transition state in the aqueous cleavage of the Ge-Te bond of GeH2(OH)-TeGeH3 (a cluster model of GeTe) by water, 3 further explicit waters, in pure water, direct path with no adduct; at this point: Ge-O forms, Ge-Te breaks and H transfer by B3LYP-D4/C-PCM => Ge-Te distance (bond to the leaving group) 3.078 Å, magnitude of the imaginary frequency 358 cm-1, Ge-O distance (forming bond) 1.938 Å, angle between the forming bond and the bond to the leaving group 173 degrees